1. (10-10) α-quartz SiO2 bearing 7.6 vicinal OH groups per nm², etch step (*O)SiF3 + HF(g) + H2O(g) → *OH + H2O(g) + SiF4(g) (HF breaking the last Si-O back bond, with H2O as the proton's relay; once the site has reacted with 2 HF), computational cell spanning 1.31 nm² in the surface plane: HSE06-D3(BJ)//r2SCAN+rVV10 (remark: r2SCAN+rVV10 missed its lab check on barriers; a higher saddle may lie on the way; a lower path may exist; the saddle covers only a later part of the step; the saddle covers only part of the step) activation energy of the reverse reaction starting from the adsorbed products 0.94 eV